Calculated properties

Calculations on zinc-blende AlAs (space group F-43m) with DFT (r2SCAN) yield a band gap's slope at 300 K (by thermal expansion) of 0.02 meV/K, a band gap's zero point shift (by thermal expansion) of 7 meV and a band gap's shift at 300 K (by thermal expansion) of 8 meV.

With r2SCAN + SOC, we obtain for BaCaSn (space group Pnma) (remark: The undoped crystal's own electrons and holes change the coefficient by 10 μV/K or more up to 10¹⁹ per cm³ at 600 K and up to 10²⁰ at 900 K, and the second set's often at heavier doping and lower temperature too. Those values, of which some even have their sign reversed, hang on the gap, and on giving electrons and holes the same relaxation time. r2SCAN usually makes a gap too narrow. HSE06 gives these bands a gap of 0.57 eV) a undoped Seebeck coefficient with scattering by density of states (300 K) of -777 μV/K, a undoped Seebeck coefficient with scattering by density of states (600 K) of -399 μV/K and a undoped Seebeck coefficient with scattering by density of states (900 K) of -271 μV/K.

With DFT (r2SCAN), we obtain for CsGa3 (space group I-4m2) a static dielectric constant of 31.3.

Calculations on HoHSe (space group P-6m2) with DFT (r2SCAN) yield an elastic constant (C11) of 188 GPa, an elastic constant (C12) of 52.1 GPa, an elastic constant (C13) of 36.9 GPa, an elastic constant (C33) of 198 GPa and an elastic constant (C44) of 69.6 GPa.

With HSE06 + SOC, we obtain for the mercury zinc selenide HgZnSe2 (space group Cm) a undoped Seebeck coefficient (best conducting, 600 K) of -409 μV/K, a undoped Seebeck coefficient (best conducting, 900 K) of -289 μV/K, a undoped Seebeck coefficient (second, 600 K) of -613 μV/K, a undoped Seebeck coefficient (second, 900 K) of -403 μV/K, a undoped Seebeck coefficient (third, 600 K) of -602 μV/K and a undoped Seebeck coefficient (third, 900 K) of -394 μV/K.

With r2SCAN and r2SCAN+rVV10, we obtain for the gallium telluride Ga7Te10 (space group R32) a refractive indices for light polarised (across c) of 2.964 and a refractive indices for light polarised (along c) of 3.082.

Calculations on InSbS (space group Cm) with r2SCAN+rVV10 and r2SCAN (remark: signs depend on the cell's orientation) yield a piezoelectric strain coefficient (d31) of 6.1 pC/N, a piezoelectric strain coefficient (d32) of 0.2 pC/N, a piezoelectric strain coefficient (d33) of -23.9 pC/N and a piezoelectric strain coefficient (d35) of -11.4 pC/N.

Calculations on the zirconium telluride ZrTe3 (space group P21/m) (at a temperature of 600 K) with r2SCAN+rVV10 (remark: metallic, and in good metals electrons carry most of the heat; by PBEsol + spin-orbit coupling, their part is 18 W/(m K) at 300 K; the lattice part leaves out scattering by electrons, so may be too high) yield a lattice thermal conductivity (a) of 2.2 W/(m K), a lattice thermal conductivity (b) of 3.2 W/(m K) and a lattice thermal conductivity (c) of 0.48 W/(m K).